DFT results

PBE gives the (1 0 0) surface of monoclinic aluminum niobate (5.8 Å film) a mean nearest-neighbor separation of 1.856 Å, an extent of the slab's atomic coordinates along the surface normal of 4.085 Å and a minimum nearest-neighbour distance of 1.820 Å.

PBE gives the (1 1 0) surface of bcc tungsten (6.8 Å film) a mean nearest-neighbor separation of 2.697 Å, an extent of the slab's atomic coordinates along the surface normal of 4.356 Å and a minimum nearest-neighbour distance of 2.697 Å.

PBE predicts that the (0 1 0) surface of monoclinic Al2 Ga1 In1 N4 in Cm (8.1 Å film) has a mean nearest-neighbor separation of 1.902 Å, an extent of the slab's atomic coordinates along the surface normal of 6.807 Å and a minimum nearest-neighbour distance of 1.800 Å.

r2SCAN gives the (010) surface of Ta2NbCN2 in Amm2 (18.3 Å film) a mean nearest-neighbor separation of 2.073 Å, an extent of the slab's atomic coordinates along the surface normal of 17.48 Å and a minimum nearest-neighbour distance of 1.961 Å.

PBE predicts that the (100) surface of LiAg3Cl4 in C2/m (19.1 Å film) has a mean nearest-neighbor separation of 2.620 Å, an extent of the slab's atomic coordinates along the surface normal of 16.50 Å and a minimum nearest-neighbour distance of 2.425 Å.

PBE predicts that the (11-20) surface of rhombohedral ordered In₀.₅Ga₀.₅N in R3m (8.5 Å film) has a mean nearest-neighbor separation of 1.977 Å, an extent of the slab's atomic coordinates along the surface normal of 7.171 Å and a minimum nearest-neighbour distance of 1.876 Å.

PBEsol gives an isolated sheet of Ge1 H1 Si3 (with Cl for the outermost H) a mean nearest-neighbor separation of 2.259 Å, a thickness between the outermost atoms of 14.67 Å and a separation between a replacement atom and the closest atom in the rest of the thin film of 2.061 Å.

r2SCAN gives the (001) surface of CdCl2 in Pnnm (7.8 Å film) a mean nearest-neighbor separation of 2.523 Å, an extent of the slab's atomic coordinates along the surface normal of 7.032 Å and a minimum nearest-neighbour distance of 2.521 Å.

r2SCAN gives an isolated sheet of S4 Se1 Te3 Zr4 a mean nearest-neighbor separation of 2.661 Å, a thickness between the outermost atoms of 3.810 Å, an a-axis lattice constant of 7.597 Å, a lattice constant b of 13.21 Å, an average bond length from Se to its 3 closest atoms of 2.680 Å and an average bond length from Te to its 3 closest atoms of 2.914 Å.

PBEsol predicts that the (1 1 0) surface of tetragonal NbP (niobium phosphide) in I4₁md (3.5 Å film) has a mean nearest-neighbor separation of 2.442 Å, an extent of the slab's atomic coordinates along the surface normal of 2.768 Å and a minimum nearest-neighbour distance of 2.423 Å.

r2SCAN predicts that the (11-20) surface of rhombohedral ordered Cd₀.₈Hg₀.₂S in R3m (6.2 Å film) has a mean nearest-neighbor separation of 2.491 Å, an extent of the slab's atomic coordinates along the surface normal of 4.533 Å and a minimum nearest-neighbour distance of 2.461 Å.

PBEsol gives the (0 1 0) surface of orthorhombic ordered W₀.₅Mo₀.₅Si₂ in Cmmm (15.6 Å film) a mean nearest-neighbor separation of 2.561 Å, an extent of the slab's atomic coordinates along the surface normal of 14.17 Å and a minimum nearest-neighbour distance of 2.507 Å.

PBEsol predicts that the (11-20) surface of rhombohedral Cu1 Nb1 O3 in R-3c (7.7 Å film) has a mean nearest-neighbor separation of 1.871 Å, an extent of the slab's atomic coordinates along the surface normal of 7.552 Å and a minimum nearest-neighbour distance of 1.794 Å.

PBEsol predicts that the (1 0 0) surface of tetragonal ordered Mg₀.₂Zn₀.₈O in I-4 (10.8 Å film) has a mean nearest-neighbor separation of 1.933 Å, an extent of the slab's atomic coordinates along the surface normal of 9.953 Å and a minimum nearest-neighbour distance of 1.872 Å.

r2SCAN predicts that the (11-20) surface of trigonal Al2 In1 Sb3 in P3m1 (8.9 Å film) has a mean nearest-neighbor separation of 2.689 Å, an extent of the slab's atomic coordinates along the surface normal of 7.656 Å and a minimum nearest-neighbour distance of 2.651 Å.

PBEsol gives the (001) surface of Fe2Co3 in C2/m (11.9 Å film) a mean nearest-neighbor separation of 2.394 Å, an extent of the slab's atomic coordinates along the surface normal of 10.67 Å and a minimum nearest-neighbour distance of 2.313 Å.

PBE gives the (10-10) surface of hcp iron (8.5 Å film) (remark: doubtful) a mean nearest-neighbor separation of 2.370 Å, an extent of the slab's atomic coordinates along the surface normal of 6.870 Å and a minimum nearest-neighbour distance of 2.354 Å.

PBE predicts that the (1 0 0) surface of tetragonal ordered Sn₀.₅Si₀.₅O₂ in P-42₁m (4.5 Å film) has a mean nearest-neighbor separation of 1.702 Å, an extent of the slab's atomic coordinates along the surface normal of 4.064 Å and a minimum nearest-neighbour distance of 1.641 Å.

PBE gives the (1 1 0) surface of monoclinic Br1 Cl5 K6 in P2/m (11.8 Å film) a mean nearest-neighbor separation of 3.020 Å, an extent of the slab's atomic coordinates along the surface normal of 10.26 Å and a minimum nearest-neighbour distance of 2.929 Å.

PBEsol predicts that the (11-20) surface of trigonal Al1 N2 W1 in P3m1 (4.5 Å film) has a mean nearest-neighbor separation of 1.867 Å, an extent of the slab's atomic coordinates along the surface normal of 3.223 Å and a minimum nearest-neighbour distance of 1.826 Å.

PBEsol predicts that the (1 1 1) surface of cubic Co (cobalt) in Fm-3m (4.0 Å film) has a mean nearest-neighbor separation of 2.362 Å, an extent of the slab's atomic coordinates along the surface normal of 1.890 Å and a minimum nearest-neighbour distance of 2.362 Å.

PBEsol gives the (001) surface of ramsdellite MnO2 in Pnma (6.9 Å film) (remark: not the ground state) a mean nearest-neighbor separation of 1.842 Å, an extent of the slab's atomic coordinates along the surface normal of 6.490 Å and a minimum nearest-neighbour distance of 1.772 Å.

PBEsol predicts that the (11-20) surface of trigonal Cu1 S2 Sc1 in P3m1 (5.6 Å film) has a mean nearest-neighbor separation of 2.284 Å, an extent of the slab's atomic coordinates along the surface normal of 3.936 Å and a minimum nearest-neighbour distance of 2.188 Å.

PBE+D3(BJ) gives a sheet of NbSSe in R3m (4 layers) a mean nearest-neighbor separation of 2.507 Å, a thickness between the outermost atoms of 21.43 Å and an avg. interlayer spacing of 6.058 Å.

PBEsol predicts that the (001) surface of VS in Pnma (8.6 Å film) has a mean nearest-neighbor separation of 2.264 Å, an extent of the slab's atomic coordinates along the surface normal of 7.485 Å and a minimum nearest-neighbour distance of 2.201 Å.

PBEsol predicts that the (11-20) surface of hexagonal VSe (vanadium monoselenide) in P6₃/mmc (7.3 Å film) (remark: not the ground state) has a mean nearest-neighbor separation of 2.470 Å, an extent of the slab's atomic coordinates along the surface normal of 5.976 Å and a minimum nearest-neighbour distance of 2.416 Å.

PBEsol predicts that the (10-10) surface of trigonal Cr1 Mo3 N4 in P-3m1 (9.7 Å film) (remark: doubtful) has a mean nearest-neighbor separation of 2.058 Å, an extent of the slab's atomic coordinates along the surface normal of 8.726 Å and a minimum nearest-neighbour distance of 1.892 Å.

PBE+D3(BJ) predicts that an isolated sheet of monoclinic As₂O₃ (arsenic trioxide) in P2₁/c (1 layer) has a mean nearest-neighbor separation of 1.814 Å, a thickness between the outermost atoms of 2.191 Å, an a-axis lattice constant of 4.617 Å and a lattice constant b of 16.39 Å.

PBE gives an isolated sheet of S2 Sb2 Se1 a mean nearest-neighbor separation of 2.556 Å, a thickness between the outermost atoms of 5.314 Å, an a-axis lattice constant of 7.834 Å, a lattice constant b of 10.97 Å, a mean nearest-neighbour distance of S of 2.527 Å and a mean nearest-neighbour distance of Se of 2.694 Å.

PBE predicts that the (0 1 0) surface of monoclinic Pd1 Se1 Te1 in C2/m (7.9 Å film) has a mean nearest-neighbor separation of 2.538 Å, an extent of the slab's atomic coordinates along the surface normal of 5.536 Å and a minimum nearest-neighbour distance of 2.455 Å.

PBEsol predicts that the (11-20) surface of NiAl6 in R-3m (7.0 Å film) has a mean nearest-neighbor separation of 2.597 Å, an extent of the slab's atomic coordinates along the surface normal of 5.664 Å and a minimum nearest-neighbour distance of 2.316 Å.

LDA predicts that the (11-20) surface of rhombohedral O2 Rb1 Sc1 in R-3m (6.4 Å film) has a mean nearest-neighbor separation of 2.180 Å, an extent of the slab's atomic coordinates along the surface normal of 5.702 Å and a minimum nearest-neighbour distance of 1.938 Å.